DFT results

compound	symmetry	case	method	net spin moment [μB per atom]
hexagonal V3Fe3Sn2	P-6m2	+3% uniaxial strain along [0001]	GGA-PBE	0.75